Calculated properties

PET-OMat-S (machine-learned potential) predicts that orthorhombic ordered NiS0.5Se0.5 [Cmmm] has a V/N of 17.4 A^3/atom.
optB88-vdW predicts that rhombohedral Nb2CSe2 [R-3m] (initial space group R-3m) has an electronic DOS in a window of about ±0.2 eV centered on the Fermi energy of 0.233 states/eV per atom and a ΔE (vs. P-3m1 phase) of 1.79 meV per atom.